The (10-10) surface of NiAs-type VP (space group P63/mmc) (8.0 Å film) was studied in PBE, where its near-Fermi-level density of states (DOS, window half-width ≈ 0.2 eV) equals 0.884 states/eV per atom. Within PBEsol, a slab cut parallel to the (11-20) plane of MgLu (t ≈ 10 Å, outermost Lu atoms replaced with Sc) is found to have a near-Fermi-level density of states (DOS, window half-width ≈ 0.2 eV) of 1.589 states/eV per atom. Within PBE, a (111) slab of CaF2-type NiSi2 (12.4 Å thick film) is found to have a near-Fermi-level density of states (DOS, window half-width ≈ 0.2 eV) of 0.305 states/eV per atom. A (110) slab of δ-TiN (9.0 Å thick film) was studied in PBEsol, where its near-Fermi-level density of states (DOS, window half-width ≈ 0.2 eV) equals 0.398 states/eV per atom. In the lab, FeCo (Pm-3m) shows an ordered moment of 3 μB (CuZn type, for Fe, ordered state). Within LDA, B2 FeCo is found to have a near-Fermi-level density of states (DOS, window half-width ≈ 0.2 eV) of 0.621 states/eV per atom, an average band velocity magnitude at EF of 4.275 10⁵ m/s, a degree of spin polarisation around EF of -51.07 % and a maximum site-projected spin moment of 2.882 μB. SrSnP (space group P4/nmm) was studied in PBEsol, where its near-Fermi-level density of states (DOS, window half-width ≈ 0.2 eV) equals 0.267 states/eV per atom. A sheet of Mo3Se4 (space group R-3m) (2 layers) was studied in LDA, where its near-Fermi-level density of states (DOS, window half-width ≈ 0.2 eV) equals 0.591 states/eV per atom. ReSTe (space group R3m) was studied in PBEsol, where its near-Fermi-level density of states (DOS, window half-width ≈ 0.2 eV) equals 0.744 states/eV per atom and its average band velocity magnitude at EF equals 3.241 10⁵ m/s.